{"compound": "Rb2TaF2Br4", "space_group": "C2/m, monoclinic", "system": "selenium-on-bromine substitution (SeBr) (site 2 of 2), 1 in every 16 substituted", "method": "DFT (r2SCAN)", "substitution energy [eV]": 0.29}